DFT results

With RPBE ΔSCF on r2SCAN+rVV10 geometries, we obtain for a surface Ta atom (bonded to 10 Ta, and to 2 C and O of the adsorbate; level with the adsorbate-free surface's top heavy atom) beside reacted W(CO)6 (split into C5O5W (on Ta) and CO (on Ta)) on bare Ta(110) (coverage 0.81 per nm²) (remark: its lab check passed, but had no case like this; other products may be lower) an EB(Ta 4f7/2) (EF = 0, calibrated to one experimental line) of 22.11 eV and a Ta 4f7/2 BE shift from the substrate signal of 0.55 eV.